Calculated properties

Calculations on the (110) surface of GaAlNP (Pmc21) (15.2 Å film) with OFR2 (remark: doubtful: it includes the strain energy of another functional's geometry) yield a surface energy of 0.79 J/m².

Calculations on the Cu2SiS3(010) surface (Fdd2, orthorhombic) (11.0 Å film) with HSE06 yield a surface energy of 0.42 J/m².

Calculations on the Y6Sb5Se(010) surface (C2/m, monoclinic) (12.8 Å film) with PBEsol yield a surface energy of 1.18 J/m².

With HSE03+SOC, we obtain for the Rh2Pt(0001) surface (P-3m1, trigonal) (6.6 Å film) (remark: doubtful: it includes the strain energy of another functional's geometry) a surface energy of 2.43 J/m².

With r2SCAN, we obtain for the (110) surface of InGaAlP3 (Cmc21) (3.9 Å film) a surface energy of 0.65 J/m².

With MACE-MPA-0 (machine-learned potential), we obtain for the (100) surface of Na4OI2 (I4/mmm) (11.6 Å film) a surface energy of 0.25 J/m².

With LDA, we obtain for the MgSn2Sb2(010) surface (Cmc2_1, orthorhombic) (8.6 Å film) (remark: doubtful: it includes the strain energy of another functional's geometry) a surface energy of 0.39 J/m².

With EAM (force field), we obtain for the AgAl3(100) surface (Pmmn, orthorhombic) (4.4 Å film) a surface energy of 1.14 J/m².

Calculations on the (100) surface of CePtSi (I41md) (8.1 Å film) with PBEsol yield a surface energy of 1.60 J/m².

With HISS, we obtain for the Pt7Pd2(0001) surface (P-31m, trigonal) (20.3 Å film) (remark: doubtful: it includes the strain energy of another functional's geometry) a surface energy of 1.58 J/m².

Calculations on the PtNi2Al3(10-10) surface (P-3m1, trigonal) (7.2 Å film) with PBEsol yield a surface energy of 1.90 J/m².

Calculations on the TlFeSe2(100) surface (C2/m, monoclinic) (10.3 Å film) with r2SCAN (remark: not the ground state; doubtful) yield a surface energy of 0.22 J/m².

Calculations on the ordered Hg0.5Zn0.5S(11-20) surface (R3m, rhombohedral) (5.9 Å film) with SevenNet-0 (machine-learned potential) yield a surface energy of 0.25 J/m².

With EAM (force field), we obtain for the (110) surface of CoPd3 (P4/mmm) (7.6 Å film) a surface energy of 1.71 J/m².

Calculations on the (001) surface of Ni6Cu5Al (Immm) (10.7 Å film) with r²SCAN+rVV10 yield a surface energy of 2.50 J/m².

Calculations on the Cu8Ge(100) surface (I4/mmm, tetragonal) (11.4 Å film) with PBEsol yield a surface energy of 1.73 J/m².

Calculations on the Sc2SbS(11-20) surface (R3m, rhombohedral) (5.6 Å film) with HSEsol (remark: doubtful: it includes the strain energy of another functional's geometry) yield a surface energy of 1.09 J/m².

Calculations on the (001) surface of CrNi2 (I4/mmm) (5.3 Å film) with HISS (remark: doubtful: it includes the strain energy of another functional's geometry) yield a surface energy of 2.07 J/m².

With PBEsol, we obtain for the ordered YSc0.5Al0.5N2(010) surface (C2/m, monoclinic) (8.1 Å film) a surface energy of 2.29 J/m².

With LDA, we obtain for the Sr2Pd2Ag(100) surface (P4/mbm, tetragonal) (7.4 Å film) (remark: doubtful: it includes the strain energy of another functional's geometry) a surface energy of 0.88 J/m².

Calculations on the TaPd8(100) surface (I4/mmm, tetragonal) (8.2 Å film) with PBEsol yield a surface energy of 2.15 J/m².

Calculations on the Ag3Te(100) surface (I4/mmm, tetragonal) (8.5 Å film) with PET-OMAD-S (machine-learned potential) yield a surface energy of 0.65 J/m².

With WC, we obtain for the YLuO3(11-20) surface (R3c, rhombohedral) (11.4 Å film) (remark: doubtful: it includes the strain energy of another functional's geometry) a surface energy of 1.45 J/m².

With SCAN+rVV10, we obtain for the PdAg2(001) surface (I4/mmm, tetragonal) (5.9 Å film) a surface energy of 1.28 J/m².